First-principles data

| Formula | Symmetry | Method | Result |
|---|---|---|---|
| Sr3Fe2WO9 | C2/m | r2SCAN+U | nearest neighbours (Fe–O) 1.91 Å; nearest neighbours (W–O) 1.91 Å; nearest neighbours (Sr–O) 2.55 Å |
| AlGa₃Zn₄ | C2/m, no. 12 | DFT (r2SCAN) | nearest neighbours (Zn–Ga) 2.55 Å; nearest neighbours (Zn–Al) 2.58 Å; nearest neighbours (Ga–Ga) 2.72 Å |
| K₂CsTe₆ | C2/m, no. 12 | r2SCAN+rVV10 | nearest neighbours (Te–Te) 2.88 Å; nearest neighbours (K–Te) 3.55 Å; nearest neighbours (Cs–Te) 3.80 Å |
| TlK₂SbI₆ | R3, no. 146 | r2SCAN+rVV10 | nearest neighbours (Sb–I) 3.03 Å; nearest neighbours (Tl–I) 3.34 Å; nearest neighbours (K–I) 3.48 Å |